First-principles data

formula  space group  method  remark  ω_max(Γ) [1/cm]
TiAlI₆  R3  rVV10  without LO-TO splitting  257